DFT results

We ran r2SCAN+rVV10 on the (0001) surface plane of HgTaSeS (space group P3m1, trigonal) and found that its specific surface energy is 0.25 J/m^2.
We ran r2SCAN on the (10-11) surface of YIr3B2 (space group P6/mmm) and found that its specific surface energy is 1.97 J/m^2.
When the (10-10) surface plane of Mg2Ga (space group P-62c, hexagonal) is calculated with r2SCAN, the specific surface energy is 0.77 J/m^2.
When the (010) surface plane of TaNbMo (space group Fmm2, orthorhombic) is calculated with r2SCAN, the specific surface energy is 2.56 J/m^2.